PBE+D3 predicts that In3Al2As2Sb3 (R3m) has a heat of formation of -0.17 eV per atom. revPBE+D3 gives CdZn2Te3 (C2221) (+0.75% biaxial strain in the (100) plane) a V/N of 31.1 Å³/atom.